DFT results

Q: What does RPBE give for Co diffusion along the Σ17 (410)[001] symmetric tilt grain boundary in fcc Cu (remark: the same calculation in r2SCAN missed its lab check)?
A: The substitutional Co energy relative to the most stable Co site there is 0.00 eV, the energy difference between the substitutional Co–vacancy pair on Cu sites and the most stable state of Co there is 0.35 eV and the energy of interstitial or interstitialcy Co above the most favourable Co configuration there is 0.24 eV.